DFT results

r2SCAN shifted to the HSE06 gap run on LiCuRhF6 (C2/c) finished: onset of direct absorption at 1 per μm = 3.47 eV, calculated onset above band gap = 0.04 eV, onset of direct absorption at 10 per μm = 3.70 eV, direct absorption at 589 nm = 0.00 per μm, efficiency of an ideal solar cell 0.5 μm thick by direct absorption = 1.3 %
r2SCAN shifted to the HSE06 gap run on Er(ClO4)3 (P63/m) (remark: 4f levels left out) finished: onset of direct absorption at 1 per μm = 7.59 eV, calculated onset above band gap = 0.32 eV, onset of direct absorption at 10 per μm = 7.90 eV, direct absorption at 589 nm = 0.00 per μm, efficiency of an ideal solar cell 0.5 μm thick by direct absorption = 0.0 %
r2SCAN shifted to the HSE06 gap run on Sr14Nb6O29 (P1) finished: onset of direct absorption at 1 per μm = 5.15 eV, calculated onset above band gap = 0.34 eV, onset of direct absorption at 10 per μm = 5.51 eV, direct absorption at 589 nm = 0.00 per μm, efficiency of an ideal solar cell 0.5 μm thick by direct absorption = 0.0 %
r2SCAN shifted to the HSE06 gap run on ZnS (zinc sulfide) (P3m1) finished: onset of direct absorption at 1 per μm = 3.41 eV, calculated onset above band gap = 0.03 eV, onset of direct absorption at 10 per μm = 4.57 eV, direct absorption at 589 nm = 0.00 per μm, efficiency of an ideal solar cell 0.5 μm thick by direct absorption = 1.6 %